Simulation summary

Task: estimate the r²SCAN+rVV10//rev-vdW-DF2 result for ligand dissociation Al(acac)(CH3)2* → Al(acac)(CH3)* + CH3* on the Mo(321) surface (acac: acetylacetonate) (remark: the same calculation in rev-vdW-DF2 missed its lab check).
Answer: activation energy from the adsorbed reactant 0.20 eV and energy of the activated complex relative to the reactant in the gas phase -3.92 eV

Q: What does rev-vdW-DF2 give for cleavage of SiH3CH3* into SiH2CH3* + H* on a CoSi2(111) slab terminated by Si and pre-covered by 1.8 PF3 per nm² (lateral cell area: 1.12 nm²) (remark: this method missed its lab check on clean surfaces' barriers)?
A: The activation energy from the adsorbed reactant is 0.47 eV, the ETS − E(separately adsorbed products) is 1.26 eV and the ETS(covered) − ETS(clean), both relative to the gas phase is 0.01 eV.

Task: estimate the optB88-vdW//rev-vdW-DF2 result for the reaction Al(Me-amd)(C2H5)2* → Al(C2H5)2* + Me-amd* on Al/Cu-terminated η2-CuAl(001) (axes b < c < a) (Me-amd: N,N'-dimethylacetamidinate) (remark: the same calculation in rev-vdW-DF2 missed its lab check).
Answer: activation energy from the adsorbed reactant 0.41 eV and energy of the activated complex relative to the reactant in the gas phase -1.70 eV

Task: estimate the r²SCAN+rVV10//rev-vdW-DF2 result for the reaction AlCl2* → AlCl* + Cl* on Al-terminated NiAl(100) (remark: the same calculation in rev-vdW-DF2 missed its lab check).
Answer: activation energy from the adsorbed reactant 0.20 eV

Task: estimate the rev-vdW-DF2 result for Mo(HCl)(NH2)Cl4* dissociation to Mo(NH2)Cl4* + HCl* on β-Mo2N(001) (Mo/N termination) (remark: this method missed its lab check).
Answer: activation energy from the adsorbed reactant 0.04 eV

Q: What does rev-vdW-DF2 give for C–O bond scission in CO* to give C* + O* on the Rh(211) surface precovered with 9.4 CO/nm² (lateral cell area: 1.07 nm²) (remark: this method missed its lab check on clean surfaces' barriers; the barrier may be too high, as the path starts above the reactants' lowest state)?
A: The activation energy from the adsorbed reactant is 2.51 eV, the ETS − E(separately adsorbed products) is 1.51 eV, the energy of the activated complex relative to the reactant in the gas phase is 0.94 eV and the ETS(covered) − ETS(clean), both relative to the gas phase is 1.41 eV.

Q: What does RPBE//rev-vdW-DF2 give for the surface reaction N2O* → N2* + O* over Ir(111) at a Me-amd coverage of 2.5 per nm² (1.61 nm² cell, Me-amd: N,N'-dimethylacetamidinate)?
A: The activation energy from the adsorbed reactant is 0.05 eV, the ETS − E(separately adsorbed products) is 1.99 eV and the energy of the activated complex relative to the reactant in the gas phase is 0.00 eV.

Task: estimate the rev-vdW-DF2 result for the reaction SiBrCl* → SiBr* + Cl* on Mo/Si-terminated tetragonal MoSi2(110) (remark: this method missed its lab check; the saddle is mainly another motion than the bond's breaking).
Answer: activation energy from the adsorbed reactant 0.22 eV

Task: estimate the optB88-vdW//rev-vdW-DF2 result for the reaction Ru(tmm)(CO)3* → Ru(tmm)(CO)2* + CO* on Ru(10-15) precovered with 2.4 tmm per nm² (1.69 nm² cell, tmm: trimethylenemethane) (remark: the same calculation in rev-vdW-DF2 missed its lab check on clean surfaces' barriers; a ligand is bound by another atom than usual).
Answer: activation energy from the adsorbed reactant 0.00 eV

Q: What does optB88-vdW//rev-vdW-DF2 give for the reaction CH* → C* + H* on Al/Cu-terminated θ-CuAl2(101) (remark: the same calculation in rev-vdW-DF2 missed its lab check)?
A: The activation energy from the adsorbed reactant is 1.31 eV.

Task: estimate the rev-vdW-DF2 result for the loss of one H atom from adsorbed CH2CNH to the Pt(111) surface, leaving CHCNH* and H* (remark: this method missed its lab check).
Answer: activation energy from the adsorbed reactant 0.79 eV and energy of the activated complex relative to the reactant in the gas phase -1.24 eV

Q: What does rev-vdW-DF2 give for the reaction cyclo[C(CH2)CCHCHCH]* → cyclo[CCCHCHCH]* + CH2* on Si-terminated ZrSi2(021) (axes c < a < b) (remark: this method missed its lab check; the barrier may be far too high, as the path may not begin at the reactant's lowest pose)?
A: The activation energy from the adsorbed reactant is 1.43 eV.

Task: estimate the RPBE//rev-vdW-DF2 result for the surface step SiI2N(C(CH3)(NCH(CH3)2))(CH(CH3)2)* → I* + SiIN(C(CH3)(NCH(CH3)2))(CH(CH3)2)* on Ni/Si-terminated NiSi (010) (cell setting b < a < c) (remark: may include a sideways shift of the top layer, which this method favours).
Answer: activation energy from the adsorbed reactant 0.03 eV

Task: estimate the optB88-vdW//rev-vdW-DF2 result for the reaction SiFN(CH3)2* → SiN(CH3)2* + F* on Si/Ti-terminated Ti5Si3(0001) (remark: the same calculation in rev-vdW-DF2 missed its lab check; the program warned about an electronic state; the barrier may be too low, as DFT didn't follow the whole path).
Answer: activation energy from the adsorbed reactant 0.30 eV

Task: estimate the r²SCAN+rVV10//rev-vdW-DF2 result for the reaction Ni(CH3CH(CH2)CH3)(tmeda)Cl* → Ni(CH3C(CH2)CH3)(tmeda)Cl* + H* on Al-terminated Ni2Al3(10-11) (tmeda: tetramethylethylenediamine) (remark: the same calculation in rev-vdW-DF2 missed its lab check; may include the slab's own magnetism; further bonds break past the saddle).
Answer: activation energy from the adsorbed reactant 0.97 eV

Task: estimate the rev-vdW-DF2 result for the reaction SiH3CH3* → CH3* + SiH3* on Si-terminated Mo3Si(110) precovered with 3.7 PF3 per nm² (lateral cell area: 1.35 nm²) (remark: this method missed its lab check on clean surfaces' barriers; the layer rearranges into a higher form than its reference, and a lower one may exist).
Answer: activation energy from the adsorbed reactant 1.15 eV, ETS − E(separately adsorbed products) 0.80 eV, energy of the activated complex relative to the reactant in the gas phase 0.18 eV and ETS(covered) − ETS(clean), both relative to the gas phase 0.72 eV